Simulation summary

At the ωB97X-D3(BJ) level, the oxidative addition of SiH$_2$Cl$_2$ to Ir(hfac)(CO)$_2$ in the gas phase, giving Ir(SiH$_2$Cl)(hfac)Cl(CO)$_2$ (hfac: hexafluoroacetylacetonate) shows a Hirshfeld charge on the Ir in the first reactant of 0.10 e, a Si-Cl distance (reacting bond in the second reactant) of 2.04 Å, a Si-Cl Mayer bond order (reacting bond in the second reactant) of 1.18 and a Hirshfeld charge on the Si in the second reactant of 0.35 e.
At the ωB97X-D3(BJ) level, the gas-phase activation of H$_2$O by Ir(Me-amd)(CO) to give the oxidative addition product IrH(Me-amd)(OH)(CO) (Me-amd: N,N'-dimethylacetamidinate) shows a Hirshfeld charge on the Ir in the first reactant of 0.06 e, a O-H distance (reacting bond in the second reactant) of 0.96 Å, a O-H Mayer bond order (reacting bond in the second reactant) of 1.00 and a Hirshfeld charge on the O in the second reactant of -0.33 e.